Simulation summary

r²SCAN run on Pb₂RuHf₆ (213̄0) (No. 189) finished: surface energy = 1.5 J/m²
r²SCAN+rVV10 run on Zn₄OS₃ (331) (No. 215) (remark: may be polar) finished: surface energy = 0.8 J/m²
r²SCAN+rVV10 run on BeCdS₂ (No. 33) finished: flatness of the equilibrium shape = 1.02, mean surface energy of the equilibrium shape = 0.716 J/m², formation energy of a 5 nm particle = -0.882 eV per atom
r²SCAN+rVV10 run on Au₃K₂CsSb₂ (No. 166) finished: volume = 31 Å³ per atom
r²SCAN+rVV10 run on C₈O₄Se₂ (101) (No. 58) finished: surface energy = 0.1 J/m²
r²SCAN run on Na2AgF4 (P21/c) finished: density = 4.06 g/cm³, energy above competing phases = -12 meV/atom, cohesive energy = 3.49 eV/atom
r²SCAN+rVV10 run on Bi₃SbSe₆ (No. 160) finished: net magnetic moment = 0.0 μB per atom
r²SCAN run on Ti6AlSn (P-6m2) finished: calculated band gap = 0.0 eV
r²SCAN+rVV10 run on In₉Ir₄Sc₁₁ (No. 65) finished: volume = 20 Å³ per atom
r²SCAN+rVV10 run on ordered Sr₀.₅Ca₀.₅I₂ (No. 10) finished: density = 4.12 g/cm³, energy above competing phases = 11 meV/atom, cohesive energy = 3.55 eV/atom
r²SCAN run on Sc3Si (P42/n), (100) surface finished: surface energy = 1.4 J/m²
r²SCAN+rVV10 run on AgLuS₂ (211) (No. 141) finished: surface energy = 0.8 J/m²